First-principles data

Ni5Ag3 (Cmmm); HSE; calculated energy gap: 0.00 eV
ordered Cd0.75Hg0.25S (Pmm2, no. 25); HSE; calculated energy gap: 1.62 eV